Calculated properties

1. Ru at the Σ5 symmetric tilt grain boundary on the (210) plane with [001] tilt axis in fcc Rh, optimal segregation site, A = 0.81 nm² per solute atom: r2SCAN shortest Ru-Rh distance from the solute 2.34 Å, Bader charge of the Ru solute 0.25 e, Hirshfeld magnetic moment of the Ru solute 0.00 μB, Voronoi volume of the Ru solute 13.9 Å³